First-principles data

Within r2SCAN+rVV10, a surface Si atom (bonded to 2 Si and Ge, and to F of the adsorbate; 3.0 Å below the adsorbate-free surface's top heavy atom) beside reacted SF6 (split into F4S (with no bond to the surface) and 2 × F (on Si)) on Si0.5Ge0.5(100), with OH on each dimer's Si and H on its Ge, on alternate sides of the row (coverage 0.82 per nm²) (remark: one random arrangement of the alloy; other products may be lower) is found to have a shortest bond length Si-Si of 2.34 Å, a longest bond length Si-Si of 2.36 Å, a bond length Si-Ge of 2.38 Å and a bond length Si-F (to the adsorbate) of 1.65 Å. Within r2SCAN+rVV10, a surface Si atom (bonded to 3 Si, and to Cu of the adsorbate; 0.1 Å below the adsorbate-free surface's top heavy atom) beside the adsorbed product of the step Si-H* + Cu(dmap)2 → Si-Cu(dmap)* + Hdmap (dmap = 1-dimethylamino-2-propoxo) on (2×1)-reconstructed Si(100) surface with each dimer atom capped by one H (coverage 0.85 per nm²) (remark: the product may have lower forms) is found to have a shortest bond length Si-Si of 2.32 Å, a longest bond length Si-Si of 2.43 Å and a bond length Si-Cu (to the adsorbate) of 2.20 Å.